Computed values

Q: What does PBEsol give for an oxygen atom occupying a carbon lattice site in orthorhombic V3C (No. 63) (substituted fraction x = 1/6)?
A: The density of states within about 0.4 eV of the Fermi level is 0.600 states/eV per atom.

Q: What does r2SCAN+D3(BJ) give for rhombohedral RhSb3Se8 (No. 166)?
A: The density of states within about 0.4 eV of the Fermi level is 0.379 states/eV per atom.

Q: What does PBEsol give for orthorhombic ZrRhAs (No. 62) (remark: doubtful: the average over energy may be far from the value at the Fermi level itself, and can even change the other way)?
A: The density of states within about 0.4 eV of the Fermi level is 0.303 states/eV per atom.

Task: estimate the r2SCAN result for an indium atom occupying an aluminum lattice site in monoclinic CaAu8Al4 (No. 12) (substituted fraction x = 1/8).
Answer: density of states within about 0.4 eV of the Fermi level 0.306 states/eV per atom